Calculated properties

| Formula | Case | Functional | Remark | ΔE$_r$ averaged over coverage from 0 to this value [eV] |
|---|---|---|---|---|
| initially bare Si(100), with buckled dimers (p(2×2)), after adsorbing 1.7 F per nm² | reaction F(g) → F(surface), 1.18 nm² cell | HSE06//r²SCAN+rVV10 | r2SCAN+rVV10 missed its lab check on metals | -5.54 |
| Cu(110) slab, initially bare, with H surface coverage of 16.7 atoms per square nanometre | reaction H(g) → H(surface), 0.72 nm² cell | r²SCAN+rVV10 | this method missed its lab check; a rebuilt layer, which a real surface needn't reach | -2.55 |